Calculations on C2 F4 I2 in P2_1/c, monoclinic with HSE06 yield a calculated smallest direct gap of 4.08 eV, a calculated energy gap including spin-orbit interaction of 3.85 eV and a calculated Eg^dir (with SOC) of 3.90 eV.